Calculated properties

With r²SCAN, we obtain for tetragonal O₄ThZr (space group P-4m2) an atomic volume of 12.8 Å3/atom.
Calculations on monoclinic Co₂HNaO₄ (space group P2₁/m) with r²SCAN yield a calculated band gap of 1.69 eV.
Calculations on YNp2CN2 (space group P4/nmm) with r²SCAN yield an atomic volume of 15.4 Å3/atom.
With r2SCAN+U, we obtain for monoclinic CuLa₃O₆ (space group C2/m) (non-spin-polarized) a density of 5.93 g cm⁻³.